First-principles data

tetragonal Li<sub>2</sub>HgSiTe<sub>4</sub> (I-42m, tetragonal) was studied in DFT-PBEsol (remark: doubtful), where its hole mass (harmonic mean over directions) equals 0.306 m_e.

Within DFT-r2SCAN, cubic B<sub>4</sub>As<sub>3</sub>P (P-43m, cubic) is found to have a hole mass (harmonic mean over directions) of 0.237 m_e, a shear modulus (Hill average) of 145.2 GPa, a Young's modulus (Hill average) of 328.9 GPa, a highest zone-centre vibration of the computed cell of 758.5 cm⁻¹, an energy of mixing from BP and BAs in the F-43m structure of 11.50 meV/atom and a Poisson's ratio (Hill average) of 0.133.

Within TASK, monoclinic BiSb<sub>3</sub>O<sub>6</sub> (Pc, monoclinic) is found to have a hole mass (harmonic mean over directions) of 1.077 m_e.

triclinic Hf<sub>2</sub>SSe<sub>3</sub> (P-1, triclinic) was studied in rVV10, where its hole mass (harmonic mean over directions) equals 0.287 m_e.

Within TASK, tetragonal Na<sub>2</sub>Mg<sub>2</sub>AsBi (P4mm, tetragonal) (remark: doubtful) is found to have a hole mass (harmonic mean over directions) of 0.474 m_e.

B2Ga2Al3P7 (R3m) was studied in DFT-r2SCAN, where its hole mass (harmonic mean over directions) equals 0.292 m_e.

Cs2MgPbTe4 (I-42m) was studied in rMS-RPBEl, where its hole mass (harmonic mean over directions) equals 0.734 m_e.

monoclinic Pb<sub>5</sub>S<sub>3</sub>Te<sub>2</sub> (C2/m, monoclinic) was studied in AK13, where its hole mass (harmonic mean over directions) equals 0.206 m_e.

Within DFT-PBEsol, Ag2NaInBr4 (P2/m) (remark: doubtful) is found to have a hole mass (harmonic mean over directions) of 0.413 m_e.

triclinic Ag<sub>2</sub>GaBSeS<sub>3</sub> (P1, triclinic) was studied in r²SCAN+D3(BJ) (remark: doubtful), where its hole mass (harmonic mean over directions) equals 0.769 m_e.

Within DFT (LDA), triclinic Sn<sub>4</sub>S<sub>7</sub>O (P1, triclinic) is found to have a hole mass (harmonic mean over directions) of 0.783 m_e.

triclinic MgBiSbF<sub>12</sub> (P1, triclinic) was studied in r²SCAN+rVV10 (remark: doubtful), where its hole mass (harmonic mean over directions) equals 5.316 m_e.